{"compound": "thortveitite (Sc₂Si₂O₇)", "space_group": "C2/m", "system": "under 2.5 GPa pressure", "method": "PBEsol", "mean electron effective mass [m_e]": 1.88}
{"compound": "Mg3Ag2P2S", "space_group": "P4/mmm", "system": "at 16 GPa", "method": "PBEsol", "density of states within about 0.2 eV of the Fermi level [states/eV per atom]": 0.410}
{"compound": "Ti₃Ru₂Ir", "space_group": "P4/mmm", "method": "r2SCAN", "density of states within about 0.4 eV of the Fermi level [states/eV per atom]": 0.718}
{"compound": "rock salt CaO", "space_group": "Fm3̄m", "system": "-1.2% strain applied along the [110] axis", "method": "HSE06+BSE", "binding energy of the lowest direct exciton [eV]": 0.472, "energy of the lowest bright exciton [eV]": 5.171, "refractive index at 589 nm with excitons": 2.018, "experiment": "unstrained CaO (cubic, Fm-3m): refractive index 1.837 (293 K)"}
{"compound": "GeSiC", "space_group": "Ima2", "method": "r2SCAN", "density of states within about 0.2 eV of the Fermi level [states/eV per atom]": 0.366}
{"compound": "Hf₃Pt", "space_group": "Pm3̄n", "method": "r2SCAN", "formation energy [eV/atom]": -0.58}
{"compound": "Ti3Co2PdSi3", "space_group": "Amm2", "method": "BLYP", "formation energy [eV/atom]": -0.62}
{"compound": "Zn₂AlNS₂", "space_group": "Cmc2₁", "method": "SevenNet-0+D3(BJ) (machine-learned potential)", "remark": "without LO-TO splitting", "highest zone-center phonon frequency [cm-1]": 688}